| compound | system | functional | remark | Hf 4f7/2 binding energy shift relative to the substrate peak [eV] |
|---|---|---|---|---|
| clean (-111) face of HfO2 in the monoclinic phase | surface Hf atom (bonded to 6 O, and to Cl of the adsorbate; 1.0 Å below the adsorbate-free surface's top heavy atom; one of 2 alike) beside intact adsorbed MoO2Cl2, at a coverage of 0.76/nm² | HSE06 ΔSCF on r2SCAN+rVV10 geometries | its lab check passed, but had no case like this; less sure for a transition metal in a compound | 0.15 |